First-principles data

[r2SCAN+rVV10 shifted to the HSE06 gap] C23H19N3S2 (C2): refractive index at 589 nm (at 48° from c) = 1.80, refractive index at 589 nm (along b) = 1.88, refractive index at 589 nm (at 36° from a) = 2.07
[r2SCAN shifted to the HSE06 gap] YAgF4 (Cmmm): refractive index at 589 nm (along a) = 1.53, refractive index at 589 nm (along b) = 1.48, refractive index at 589 nm (along c) = 1.52
[r2SCAN shifted to the HSE06 gap] NaPaOSe2 (Cmcm): refractive index at 589 nm (along a) = 3.26, refractive index at 589 nm (along b) = 2.65, refractive index at 589 nm (along c) = 4.01
[r2SCAN+U shifted to the HSE06 gap] Mn3Cr2Sb(PO4)6 (P1): refractive index at 589 nm (at 46° from b) = 1.51, refractive index at 589 nm (at 45° from a) = 1.62, refractive index at 589 nm (at 30° from c) = 1.97